When O2P2Pt (R-3m) (pressurized to 3 GPa) is calculated with r²SCAN+rVV10, the lowest optical phonon at the zone centre (negative if imaginary) is 34.62 cm⁻¹.
When BiTi3 (Pm-3n) is calculated with WC, the lowest optical phonon at the zone centre (negative if imaginary) is 65.54 cm⁻¹.